DFT results

BeMg2O3 (Imm2) by r2SCAN → lattice parameter a 3.040 angstrom, lattice constant b 9.156 angstrom, unit cell dimension c 4.320 angstrom, crystal density 2.917 g/cm^3, ⟨d<sub>NN</sub>⟩ 1.767 angstrom
Ag<sub>2</sub>CuKO<sub>2</sub> (I4/mmm) by PBEsol (remark: doubtful: the cell is unstable against strain in DFT) → elastic tensor component C<sub>11</sub> -8.71 GPa, elastic tensor component C<sub>12</sub> 183.2 GPa, elastic tensor component C<sub>13</sub> 42.83 GPa, elastic tensor component C<sub>33</sub> 116.0 GPa, elastic tensor component C<sub>44</sub> -19.21 GPa
In2AsN (P4/mmm), at 4 GPa by HSE06 (remark: without LO-TO splitting) → ω<sub>max</sub>(Γ) 275 1/cm
AlN<sub>2</sub>Sc (I4<sub>1</sub>/amd), -1.5% biaxial strain in the (110) plane by r2SCAN+rVV10 → volume per atom 9.7 Å³/atom
As<sub>5</sub>Ga<sub>6</sub>P (C222) by r2SCAN → lowest Γ-point phonon frequency excluding acoustic modes (imaginary reported as negative) 79.50 1/cm, orientation-averaged phonon thermal conductivity at 300 K 32.96 W/(m·K), mean phonon thermal conductivity κ<sub>ph</sub> at 300 K, excluding phonon-isotope scattering 33.54 W/(m·K)
GeTaV (Fmmm) by PBEsol → compression modulus 191 GPa
Li2CdSiSe3Te (Cm) by PET-OMat-S (machine-learned potential) → lowest Γ-point phonon frequency excluding acoustic modes (imaginary reported as negative) 47.60 1/cm
CuLaO<sub>2</sub> (P6<sub>3</sub>/mmc) by PBEsol → elastic tensor component C<sub>33</sub> 207.7 GPa, elastic tensor component C<sub>44</sub> 9.98 GPa, Poisson's ratio from the Hill-averaged bulk and shear moduli 0.391
InMg<sub>9</sub>Sn<sub>2</sub> (P4/mmm) by SG4 → ΔH<sub>f</sub> -0.16 eV atom⁻¹
C<sub>2</sub>GeSi<sub>5</sub> (Amm2), at 1.5 GPa by HSE06 → lowest Γ-point phonon frequency excluding acoustic modes (imaginary reported as negative) 86.03 1/cm
Be<sub>5</sub>HgS<sub>3</sub>Se<sub>3</sub> (P3m1) by HSE06 (remark: without LO-TO splitting) → ω<sub>max</sub>(Γ) 638 1/cm
CuScSe<sub>2</sub> (P-42<sub>1</sub>m), on the lattice of ScCuS2 by PBEsol (remark: doubtful) → total (electronic + ionic) dielectric constant 20.3
GaMg<sub>6</sub>Sn (Amm2) by HSE06 → theoretical energy gap 0.00 eV
BiInSr (P3m1) by PBEsol → volume per atom 33.8 Å³/atom
CsO<sub>2</sub>Tl (R-3m), -2.25% biaxial strain in the (0001) plane, other dimensions held by r2SCAN+D3(BJ)-ATM → total (electronic + ionic) dielectric constant 14.3
Ti2RhAl5 (Cmmm) by PET-MAD-S 1.6 (machine-learned potential) → compression modulus 118 GPa
Ir3Sn2Pb (R32) by r2SCAN → ΔH<sub>f</sub> -0.10 eV atom⁻¹
HIrS<sub>2</sub> (R3m) by LDA → theoretical minimum direct band gap 1.344 eV
As<sub>4</sub>Br<sub>3</sub>ClSe<sub>4</sub> (Cm), on the lattice of Sb4Se4Br3Cl by PET-MAD-S 1.6+D3(BJ) (machine-learned potential) (remark: without LO-TO splitting) → ω<sub>max</sub>(Γ) 300 1/cm
CCoY (P4<sub>2</sub>/mmc) by BEEF-vdW → net spin moment 0.16 Bohr magnetons per atom
Mg<sub>4</sub>OTe<sub>3</sub> (R3m) by PBEsol → ΔH<sub>f</sub> -0.97 eV atom⁻¹
InPd (Pm-3m), +2.25% uniaxial strain along [111], other dimensions held by PBEsol → lowest Γ-point phonon frequency excluding acoustic modes (imaginary reported as negative) 123.3 1/cm
MgO<sub>3</sub>Si post-perovskite by r2SCAN → orientation-averaged phonon thermal conductivity at 300 K 16.36 W/(m·K), mean phonon thermal conductivity κ<sub>ph</sub> at 300 K, excluding phonon-isotope scattering 16.64 W/(m·K) [experiment: MgO3Si (enstatite, Pbca): thermal conductivity 4.34 W/(m K) (293 K)]
NbPt<sub>3</sub> (Pm-3m), on the lattice of NbCo3 by r2SCAN → DOS near E<sub>F</sub> (about ±0.2 eV) 0.920 states/eV per atom, mean Fermi speed 3.692 10⁵ m/s